Rb2Mg2BiAs [Imma] / r²SCAN+D4 (remark: doubtful: it includes the strain energy of another functional's geometry) / formation energy referenced to the P4/nmm phases of RbMgAs and RbMgBi: 21.94 meV per atom